Calculated properties

monoclinic ordered Hf1.5Zr0.5N (C2/m), (112) face by r²SCAN => specific surface energy 1.78 J/m²
BaSO4 (I41/amd) by HSE06 => calculated VBM–CBM gap 7.74 eV
orthorhombic La3CuS5 (Pnma) by r²SCAN => volume per atom 23.1 Å3/atom
trigonal Li9Ba2Cu19 (P-3m1) by r²SCAN+rVV10 (remark: the magnetic order is undecided) => net magnetization 0.01 μB/atom